DFT results

Pb2SSe in R3m, (11-20) surface, 8.4 Å film
functional: HSE06@PBE
electron affinity χ: 3.3 eV

massicot (PbO), v_O^{0}, lead-rich, 32 atoms/cell
functional: DFT-r2SCAN
remark: doubtful: it includes the strain energy of another functional's geometry
formation enthalpy: 1.0 eV

Ge3Si5 in Pm
functional: PW91
calculated maximum bandgap in the neighbourhood of the Fermi energy: 0.438 eV
calculated highest occupied to lowest unoccupied eigenvalue gap: 0.438 eV

hcp Lu, (0001) face, 16.1 Å thin film
functional: DFT (LDA)
N(E) within ~0.2 eV of E_F: 2.010 states/eV per atom